DFT results

| crystal | space group | system | functional | ΔE_f [eV atom⁻¹] |
|---|---|---|---|---|
| monoclinic Mo2S3Se | Pm | two-dimensional structure, 1-layer-thick film | PET-OMat-S+D3(BJ) (machine-learned potential) | -0.84 |